Compound; Space group; Case; Functional; Remark; Result
ScGaO3; R32, rhombohedral; (0001)-plane biaxial strain: +2.4%; PBE; -; "strain energy 13.87 meV atom⁻¹; ⟨σ∥⟩ (tension positive) 8.225 GPa"
VCl3; -; sheet; r²SCAN; not the ground state; "average nearest-neighbor distance 2.380 Å; thickness between the outermost atoms 2.727 Å; a 6.052 Å; ⟨d⟩ from the V site to its 6 NNs 2.380 Å"
ordered CdS0.5Se0.5; R3m, rhombohedral; pressure: 3 GPa; MACE-MPA-0 (machine-learned potential); -; cell volume per atom 26.6 Å³/atom
Ba5V3Mn2O15; P-3m1, trigonal; -; PBE+U; -; formation energy per atom -2.71 eV/atom
NbMoB4; Pmmm; -; LDA; -; DOS within ~0.2 eV of EF 0.398 states/eV per atom
Ca2FeB2O6; P21/c, monoclinic; -; PBE+U; -; cell volume per atom 12.0 Å³/atom
tetragonal PbTiO3; P4mm; -; HSE06; -; calculated bandgap energy 2.89 eV
Li2NbPO6; R3; -; MACE-MPA-0 (machine-learned potential); -; incompressibility 85 GPa
Hf2CN; C2/m; R-3m order; LDA; doubtful: it includes the strain energy of another functional's geometry; total-energy difference E − E(ordered C2/m) -6.648 meV atom⁻¹
Nb3W2Mo; P3m1; +1.6% uniaxial strain along [11-20], other dimensions held; optB88-vdW; -; "DOS within ~0.2 eV of EF 0.634 states/eV per atom; strain energy 4.417 meV atom⁻¹; σ_uniaxial (tensile > 0) 4.899 GPa"
MnCo2Ni; Pmma, orthorhombic; -; PBE; -; cell volume per atom 11.0 Å³/atom
Ba2TiMoO6; I4/mmm; on the lattice of Sr2TiMoO6; vdW-DF2; -; calculated bandgap energy 0.00 eV